Cmcm Y₃Ge₄ (001) grown on P4̄3m copper niobium sulfide (110) was studied in r2SCAN+rVV10, where its interface dipole equals -2.87 eV.
P6₃/mmc silver cobalt oxide (0001) grown on P6₃22 barium aluminate (0001) was studied in r2SCAN+rVV10, where its interface dipole equals 2.33 eV.
P6/mmm tantalum diboride (0001) grown on I4mm PZT 50/50 (100) [perovskite (110)] was studied in r2SCAN+rVV10, where its interface dipole equals 1.87 eV.
HfSe2 on BiTeI was studied in r2SCAN+rVV10, where its interface dipole equals 0.047 eV.